According to SevenNet-l3i5+D3(BJ) (machine-learned potential), KSnFI<sub>2</sub> (P2<sub>1</sub>/m) (+3% biaxial strain parallel to (001)) (remark: doubtful: it relaxed to a cell whose proportions differ from the given one's by over 8%) has a lowest optical phonon at the zone centre (negative if imaginary) of 33.31 cm⁻¹.

At the GW (G0W0 from r2SCAN) level, ZnTlAlSe<sub>3</sub>Te (P1) (-1.5% biaxial strain parallel to (001)) shows a computed band gap of 1.44 eV.

At the MACE-MPA-0 (machine-learned potential) level, Mg<sub>2</sub>CdZnSe<sub>4</sub> (P-4m2) (+2% biaxial strain in (110), no Poisson relaxation) shows an energy relative to the unstrained cell of 6.416 meV/atom and a mean in-plane stress, positive in tension of 1.823 GPa.

At the DFT-r2SCAN level, Sn<sub>3</sub>Si<sub>6</sub>C (Imm2) (4 GPa) shows a lowest optical phonon at the zone centre (negative if imaginary) of 54.54 cm⁻¹.

According to DFT-HSE06, Y2SnMoO8 (I-4) has a density of 5.785 g/cm³, a mean distance to the nearest neighbour of 1.943 Å, a lattice constant a of 5.200 Å, a lattice constant c of 11.05 Å and a mean distance from the Sn site to its 4 nearest neighbours of 1.970 Å.

At the DFT-HSE06 level, LiZrRuBi (F-43m) shows a formation energy of -0.55 eV/atom.

At the rMS-RPBEl level, MoN<sub>2</sub>F<sub>4</sub> (P-1) ([100] axis strained uniaxially by +1.6%) shows a largest spin moment on one atom of 1.745 μB.

At the DFT-HSE06 level, LuScBiTe (P1) shows a volume of 27.4 Å³/atom.